DFT results

formula & symmetry & case & theory & lattice constant a [Å] & lattice constant b [Å] & lattice constant c [Å] & density [g/cm³] & mean distance to the nearest neighbour [Å] & shortest distance from Ni to its first shell of neighbours [Å] \\
\hline
CoPt3Ni2Si3 & Imm2 & +0.5% uniaxial strain along [001] & r2SCAN & 2.861 & 4.254 & 19.79 & 11.66 & 2.344 & 2.239 \\